Within PBE, a neutral Si monovacancy (V$_{\mathrm{Si}}$) (next to 5 Si, 3 Ta and 2 W) in orthorhombic TaWSi$_{4}$ (space group Cmmm) (36-atom cell) is found to have a DOS within ~0.4 eV of E$_{F}$ of 0.336 states/eV per atom.
A P-for-N substitution (P$_{\mathrm{N}}$) (next to 6 Nb) in hexagonal TaNb$_{2}$N$_{3}$ (space group P$\bar{6}$m2) (1 in 12) was studied in PBEsol, where its DOS within ~0.4 eV of E$_{F}$ equals 0.126 states/eV per atom.
Within PBE, a N-for-O substitution (N$_{\mathrm{O}}$) (next to 2 Ru and 1 W) in orthorhombic WRuO$_{4}$ (space group Cmmm) (under -2% of biaxial strain in the (010) plane ({110} on the underlying tetragonal axes), 6.25% N) (remark: doubtful: the average over energy may be far from the value at the Fermi level itself, and can even change the other way) is found to have a DOS within ~0.4 eV of E$_{F}$ of 0.444 states/eV per atom.
Within PBE, a C-for-N substitution (C$_{\mathrm{N}}$) (site 1 of 2) in hexagonal Hf$_{4}$AlN$_{3}$ (space group P6$_{3}$/mmc) (16.7% C) is found to have a DOS within ~0.4 eV of E$_{F}$ of 0.240 states/eV per atom.
Within PBEsol, a neutral Mo-on-Al antisite in Ti2MoAl (space group Fm-3m) (32-atom cell) (remark: doubtful: the average over energy may be far from the value at the Fermi level itself, and can even change the other way) is found to have a DOS within ~0.4 eV of E$_{F}$ of 0.766 states/eV per atom.
Within PBEsol, tetragonal Co$_{2}$HfSi$_{2}$ (space group I4/mmm) is found to have a DOS within ~0.4 eV of E$_{F}$ of 0.545 states/eV per atom.
A Si-for-Al substitution (Si$_{\mathrm{Al}}$) (next to 4 Cu and 4 Ir) in tetragonal IrCoCuAl$_{3}$ (space group P4mm) (1 in 12) was studied in PBEsol, where its DOS within ~0.4 eV of E$_{F}$ equals 0.316 states/eV per atom, its DOS spin polarization near E$_{F}$ equals 0.70 %, its total magnetic moment per cell equals 1.151 μ_B and its maximum site-projected spin moment equals 0.347 μ_B.
Within r2SCAN, Li substituting for Ga in Co3Ga (space group P63/mmc) (1 in 6) is found to have a DOS within ~0.4 eV of E$_{F}$ of 0.995 states/eV per atom, a DOS spin polarization near E$_{F}$ of -69.85 %, a total magnetic moment per cell of 29.36 μ_B and a maximum site-projected spin moment of 1.786 μ_B.
A H-for-O substitution (H$_{\mathrm{O}}$) in tetragonal Cu$_{2}$OSe (space group P$\bar{4}$m2) (under -1.6% of biaxial strain in the (001) plane (on the ordered crystal's own axes), 25% H) was studied in PBEsol, where its DOS within ~0.4 eV of E$_{F}$ equals 0.422 states/eV per atom.
Within PBEsol, a neutral C monovacancy (V$_{\mathrm{C}}$) in monoclinic Hf$_{3}$CN$_{2}$ (space group P2$_{1}$/m) (24-atom cell) is found to have a DOS within ~0.4 eV of E$_{F}$ of 0.269 states/eV per atom.
Within PBE, orthorhombic Pt$_{3}$CoSi$_{4}$ (space group Cmc2$_{1}$) is found to have a DOS within ~0.4 eV of E$_{F}$ of 0.248 states/eV per atom.
A neutral Pt interstitial in 1T-PtSe2 (space group P-3m1) (under -1.5% of biaxial strain in the (0001) plane, 27-atom cell) was studied in LDA, where its DOS within ~0.4 eV of E$_{F}$ equals 0.376 states/eV per atom.
Cu2NiO4 (space group Imma) was studied in PBE+U, where its DOS within ~0.4 eV of E$_{F}$ equals 0.431 states/eV per atom.
Within PBEsol, neutral interstitial C (C$_{\mathrm{i}}$) in C15 SrRh$_{2}$ (24-atom cell) is found to have a DOS within ~0.4 eV of E$_{F}$ of 1.031 states/eV per atom.
Within r²SCAN+D3(BJ)-ATM+SOC, tetragonal Ti$_{2}$AgLi (space group P4mm) is found to have a DOS within ~0.4 eV of E$_{F}$ of 0.509 states/eV per atom.
monoclinic NbMo$_{3}$S$_{3}$Se$_{5}$ (space group Pm) was studied in LDA (remark: doubtful), where its DOS within ~0.4 eV of E$_{F}$ equals 0.263 states/eV per atom.
An O-for-N substitution (O$_{\mathrm{N}}$) in hexagonal HfWN$_{2}$ (space group P$\bar{6}$m2) (12.5% O) was studied in PBEsol, where its DOS within ~0.4 eV of E$_{F}$ equals 0.305 states/eV per atom.
Within RPBE, tetragonal ZrTaC$_{2}$ (space group P4/mmm) (remark: doubtful) is found to have a DOS within ~0.4 eV of E$_{F}$ of 0.282 states/eV per atom.
Within PBEsol, a neutral W monovacancy (V$_{\mathrm{W}}$) in hexagonal TiWBSe (space group P$\bar{6}$m2) (32-atom cell) is found to have a DOS within ~0.4 eV of E$_{F}$ of 0.353 states/eV per atom.
Within SCAN, orthorhombic NbTi$_{3}$O$_{8}$ (space group Cmmm) is found to have a DOS within ~0.4 eV of E$_{F}$ of 0.504 states/eV per atom.
Mo substituting for Hf in HfZrN2 (space group P4/mmm) (1 in 8) was studied in PBE, where its DOS within ~0.4 eV of E$_{F}$ equals 0.309 states/eV per atom.
An As-for-Si substitution (As$_{\mathrm{Si}}$) in tetragonal HfCoNiSi$_{2}$ (space group I$\bar{4}$m2) (1 in 10) was studied in r²SCAN+rVV10, where its DOS within ~0.4 eV of E$_{F}$ equals 0.397 states/eV per atom, its DOS spin polarization near E$_{F}$ equals -1.70 %, its total magnetic moment per cell equals 5.799 μ_B and its maximum site-projected spin moment equals 0.874 μ_B.
monoclinic MoReS$_{4}$ (space group C2/m) was studied in optB88-vdW, where its DOS within ~0.4 eV of E$_{F}$ equals 0.467 states/eV per atom.
A Bi-for-vanadium substitution (Bi$_{\mathrm{V}}$) in hexagonal VNb$_{2}$CN$_{2}$ (space group P$\bar{6}$m2) (1 in 4) was studied in PBE, where its DOS within ~0.4 eV of E$_{F}$ equals 0.488 states/eV per atom.
A vanadium-for-Ti substitution in monoclinic HfZrTi$_{2}$Si$_{8}$ (space group Cm) (1 in 4) was studied in PBEsol, where its DOS within ~0.4 eV of E$_{F}$ equals 0.352 states/eV per atom.
Within r2SCAN, a neutral Cu vacancy in IrCuAl4 (space group R-3m) (24-atom cell) is found to have a DOS within ~0.4 eV of E$_{F}$ of 0.349 states/eV per atom.
Within MS2, a Sb-for-Cu substitution (Sb$_{\mathrm{Cu}}$) (3-fold site) in hexagonal copper(II) sulfide (16.7% Sb) (remark: doubtful: the cell's symmetry or starting geometry may have kept it from a lower structure) is found to have a DOS within ~0.4 eV of E$_{F}$ of 0.462 states/eV per atom.
B2 cobalt aluminide was studied in PW91 (remark: doubtful), where its DOS within ~0.4 eV of E$_{F}$ equals 0.454 states/eV per atom.
A Na-for-Hf substitution (Na$_{\mathrm{Hf}}$) in orthorhombic HfZrC (space group Pmn2$_{1}$) (1 in 8) was studied in LDA, where its DOS within ~0.4 eV of E$_{F}$ equals 0.676 states/eV per atom.
Within PW91, a two-dimensional crystal of In$_{2}$GaSe$_{4}$ is found to have a DOS within ~0.4 eV of E$_{F}$ of 0.347 states/eV per atom.
ZrTiAl2Sb2 (space group F222) was studied in LAK, where its DOS within ~0.4 eV of E$_{F}$ equals 0.396 states/eV per atom.
Within r2SCAN, MnP-type palladium monogermanide (space group Pnma) is found to have a DOS within ~0.4 eV of E$_{F}$ of 0.280 states/eV per atom.